First-principles data

With DFT (LDA), we obtain for RuCuAl<sub>4</sub> (P4/mmm, tetragonal) (remark: doubtful: it includes the strain energy of another functional's geometry) a ΔE<sub>f</sub> of -0.25 eV atom⁻¹.
Calculations on Y2Pd6PS7 (Cm) (close pair) with OFR2 yield a DOS within ~0.4 eV of E<sub>F</sub> of 0.252 states/eV per atom.
With DFT (r2SCAN), we obtain for a (010)-oriented Hf<sub>5</sub>Ga surface (Cmmm, orthorhombic) (film thickness 13.1 Å) a workfunction of 4.13 eV.
With DFT (r2SCAN), we obtain for a (010)-oriented MnVSb<sub>2</sub>O<sub>8</sub> surface (Cmmm, orthorhombic) (film thickness 9.8 Å) a workfunction of 5.66 eV.